Computed values

[MS-B86bl] Ni2CoTe2(110) surface [#72], 10.3 Å film (remark: doubtful: it includes the strain energy of another functional's geometry): γ_surf = 1.0 J/m²